compound  case  functional  remark  result
slab of Si(001) with an otherwise unterminated 2×1 surface  band of the Si-H stretch of SiH bonded to Ge and two Si (one mode per cell) at the reacting site after the step SiH2* → SiH* + H* (bridging neighbouring atoms of two dimers in one row (Ge and Ge)), A$_{cell}$ = 2.4 nm²  PBEsol  not checked against measurements; the product may have lower forms  IR intensity per cell with the field normal to the surface 8.6 km/mol
amorphous In-Ga-Zn oxide (In:Ga:Zn = 3:2:1)  H atom (of a hydroxyl; nearest O at 0.970 and 2.44 Å; its O has Ga at 1.89 Å (which has 4 O), In at 2.22 Å (6 O); H at 1.60 Å) at an O vacancy holding two H (charge +2; as one H on metal and a hydroxyl; the missing O was bonded to 1 In, 1 Ga and 1 Zn; nearest metals Zn at 1.9 Å, Ga at 1.9 Å, In at 2.3 Å, Ga at 3.3 Å and In at 3.7 Å)  LAK on r2SCAN geometries  such values missed their lab check, which had only other elements; a learned potential made the glass  NQCC C_Q for ²H 0.277 MHz; quadrupolar asymmetry parameter η$_Q$ 0.08
bare rutile SnO$_2$(110)  ordered monolayer of the alcohol C8H18O (R-OH → RO* + H*, R = octyl, H* on a surface anion), packing density 3.11 molecules/nm², 2 per supercell  BEEF-vdW on rev-vdW-DF2 geometries  this kind of calculation missed its lab check; sensitive to the slab's thickness; such changes were mostly too negative  change in work function after coating, taken as the vacuum-level step with band bending neglected -1.15 eV
hydroxyl-covered hexagonal La$_2$O$_3$(0001) bearing 10.0 OH groups per square nanometer  Hf atom (in C6H17HfN2O; bonded to 2 N and O, and to 3 O of the surface) of the adsorbed product of the step O-Hf(NEtMe)3* + H2O → O-Hf(NEtMe)2(OH)* + HNEtMe (earlier: Hf(NEtMe)4 binds at O-H and loses NEtMe as HNEtMe), coverage = 0.83/nm2  r2SCAN on r2SCAN+rVV10 geometries  one of several forms of this termination; the surface is metastable, as it has a lower form; the product may have lower forms  Bader atomic charge q(Hf) in the electronic ground state 2.52 e
gas-phase conversion of W(OH)2Cl3 to W(OH)3Cl2 via protonolysis by H2O with release of HCl  -  ωB97M-V//ωB97X-D3(BJ)  this method missed its lab check on activation energies; the saddle lies below the separated products; strong spin-orbit coupling is left out  298 K activation enthalpy for the doublet channel measured from the separated-reactant asymptote 3.8 kJ mol⁻¹
α-cristobalite SiO$_2$(101) with a single-silanol density of 4.9 nm⁻²  reaction O-SiH3* + iPrOH → O-SiH2(OiPr)* + H2 (co-reactant's ligand exchange; following O-H* + SiH3(NiPr2) → O-SiH3* + HNiPr2; the grafted Si is bonded to one O of the surface), lateral cell size 1.63 nm²  r2SCAN+rVV10  this method missed its lab check on barriers; a higher saddle may lie on the way  barrier height ΔE‡ referenced to the adsorbed reactant state 1.31 eV; TS energy relative to isolated reactants 0.39 eV; reverse activation energy relative to the adsorbed products 1.91 eV
formation of Hacac* and Pt(acac)* from Pt(acac)2* and H* on Pt(111)  Hacac: acetylacetone (enol), acac: acetylacetonate  harmonic transition-state theory on optB88-vdW//rev-vdW-DF2  the same calculation in rev-vdW-DF2 missed its lab check on barriers; the saddle is only one stage's, and another may be higher; DFT didn't follow the whole path  log10(k$_f$/s⁻¹) at 200 °C, per site at unit coverages -2.1; log10(k$_f$/s⁻¹) at 300 °C, per site at unit coverages 0.4; log10(k$_f$/s⁻¹) at 400 °C, per site at unit coverages 2.2; log10 of the backward rate constant in site⁻¹ s⁻¹ at 300 °C and unit coverages 2.3
oxidative addition reaction [Ir(acac)] + CH$_4$ → [IrH(acac)(CH$_3$)] in the gas phase  acac: acetylacetonate  transition-state theory with Eckart tunneling on ωB97M-V//ωB97X-D3(BJ)  this method missed its lab check on rates; in ωB97M-V at 300 °C it's limited by collisions, so only an upper bound; overstated, as the saddle lies below the reactants; may be far slower at low pressure  log10 of the high-pressure-limit rate constant (cm³ molecule⁻¹ s⁻¹) at 100 °C -9.2; log10 of the high-pressure-limit rate constant (cm³ molecule⁻¹ s⁻¹) at 200 °C -9.2; log10 of the high-pressure-limit rate constant (cm³ molecule⁻¹ s⁻¹) at 300 °C -9.2; log10 of the high-pressure-limit rate constant (cm³ molecule⁻¹ s⁻¹) at 400 °C -9.1
SiI$_3$OC(CH$_3$)(CHC(CH$_3$)(O))(ads) → SiI$_2$OC(CH$_3$)(CHC(CH$_3$)(O))(ads) + I(ads) on CoSi$_2$(110) (Co/Si-terminated)  -  rev-vdW-DF2  this method missed its lab check; a lower, chelated state may have been missed; the saddle has no imaginary mode on a rigid slab  transition-state energy relative to the adsorbed reactant 0.21 eV
bare rutile GeO2(110)  ordered monolayer of the amine C8H19N (R-NH2 → RNH2*, R = octyl)  r2SCAN+rVV10 on rev-vdW-DF2 geometries  not checked against measurements; sensitive to the slab's thickness; a small difference, which magnifies errors  differential reaction energy per molecule from 2.80 to 3.74 molecules/nm² (negative = favorable) -1.4 eV
Si(001)-2×1 with an P top layer, adsorbate-free  neutral Sb atom on Si's site, lateral cell size 2.36 nm²  HSE06-D3(BJ)//r2SCAN+rVV10  a carrier lies partly on the slab's underside; a state is metallic, and so sensitive to the k-mesh; its electronic state is in doubt; its k-points omit Γ, so the gap may be too wide  theoretical gap of the thin slab with its surface states (with Sb in the fourth atomic layer (between the dimer rows)) 0.11 eV; highest occupied level of the slab (with Sb in the fourth atomic layer (between the dimer rows), relative to vacuum) -4.62 eV; lowest unoccupied level of the slab (with Sb in the fourth atomic layer (between the dimer rows), relative to vacuum) -4.51 eV; theoretical slab band gap including surface states, with Sb in the sixth atomic layer 0.08 eV; theoretical gap of the thin slab with its surface states (with Sb in the ninth atomic layer) 0.06 eV
(110) CuCl surface  ligand transfer Cl* + BBr3 → Br* + BClBr2, which hands Br to a top Cu atom (originally bonded to 3 Cl), A = 1.60 nm² per surface cell  RPBE//r2SCAN+rVV10  r2SCAN+rVV10 missed its lab check on barriers; the whole slab distorted, so it may not be the real surface  intrinsic barrier from the adsorbed state 0.48 eV; transition state energy with respect to the separated reactants 0.89 eV; reverse activation energy from the adsorbed products 0.06 eV